Calculated properties

Q: What does r2SCAN with HSE06 band edges give for a F-on-O substitution in Nd(IO₃)₃ (neodymium iodate) (space group P2₁/c, monoclinic) (site 4e at 0.13 0.6 0.49, in equilibrium with the phases into which the crystal would decompose) (remark: further charges may be stable)?
A: The defect formation energy ΔHD,q (q = +1, EF = EV) is -0.97 eV, the defect formation energy ΔHD,q (q = 0, EF = EV) is 1.84 eV and the defect formation energy ΔHD,q (q = -1, EF = EV) is 4.48 eV.

Task: estimate the r2SCAN with HSE06 band edges result for interstitial As in α-quartz-type gallium arsenate (space group P3₁21, trigonal) (in the growth that favours it most) (remark: further charges may be stable).
Answer: defect formation enthalpy with the Fermi energy at midgap 3.28 eV

Q: What does r²SCAN give for the (131) surface of Sr3Ir2C (space group C2/c) (ending in Sr3Ir2C over Sr3Ir2C)?
A: The isotropic surface stress f (tensile positive) is 1.2 N/m.

Task: estimate the r²SCAN result for the (001) surface of Sr₃Mg₄In₄ (space group Immm, orthorhombic) (top layer Sr, then 2 Mg and, on the other side, top layer SrIn₂, then Sr).
Answer: average surface energy 0.72 J m-2 and directionally averaged mean tensile surface stress f 0.2 N/m

Q: What does HSE06 give for H in an interstitial position in BiAl₂S₄ (space group P4/nnc, tetragonal) (remark: further charges may be stable)?
A: The (+/-) level relative to the valence band maximum is 2.28 eV and the (+/-) level's depth below the conduction band minimum is 1.10 eV.

Q: What does r2SCAN with HSE06 band edges give for a F-on-O substitution in Ba₂LaSbO₆ (space group R3̄, rhombohedral) (in the growth that favours it most)?
A: The defect formation energy ΔHD,q (q = +1, EF = EV) is -2.17 eV, the defect formation energy ΔHD,q (q = 0, EF = EV) is 2.40 eV and the defect formation energy ΔHD,q (q = -1, EF = EV) is 6.03 eV.

Task: estimate the r2SCAN with HSE06 band edges result for an O-on-P substitution in chalcopyrite GaAs₀.₅P₀.₅ (space group I4̄2d, tetragonal).
Answer: zero-phonon line (ZPL) for hole capture at q = 0 1.07 eV, Franck–Condon relaxation energy on hole trapping by the 0 charge state 0.15 eV, mean phonon energy of the q → q + 1 hole-capture transition with q = 0 28 meV, Huang–Rhys factor (lower bound) for hole capture in the 0 charge state 5.2, classical barrier height Eb for nonradiative h⁺ capture at q = 0 1.43 eV and PL peak position for radiative hole capture by the 0 charge state 0.92 eV

Task: estimate the r2SCAN with HSE06 band edges result for a Se-on-S substitution in IrS₂ (iridium disulfide) (space group Pnma, orthorhombic) (site 4c at 0.49 0.25 0.72, in the growth that favours it most).
Answer: defect formation enthalpy with the Fermi energy at midgap -0.04 eV

Task: estimate the r2SCAN+rVV10 with HSE06 band edges result for interstitial H in Mg4ZnSe5 (space group R3m) (in the growth that favours it most).
Answer: defect formation enthalpy with the Fermi energy at midgap 2.12 eV

Q: What does r2SCAN with HSE06 band edges give for a K-on-Rb substitution in Rb₃PdH₅ (space group P4/mbm, tetragonal) (site 4h at 0.18 0.68 0.5)?
A: The (2+/0) level relative to the valence band maximum is 1.10 eV and the (2+/0) level's depth below the conduction band minimum is 2.70 eV.

Task: estimate the r²SCAN result for the (011̄1) surface of Ho₂O₂S (holmium oxysulfide) (space group P3̄m1, trigonal) (top layer O, then Ho) (remark: 4f levels left out).
Answer: computed band gap at the surface 3.17 eV

Q: What does r2SCAN with HSE06 band edges give for a F vacancy in AgBiF₄ (space group P4/mmm, tetragonal) (in the growth that favours it most)?
A: The defect formation enthalpy with the Fermi energy at midgap is 1.29 eV.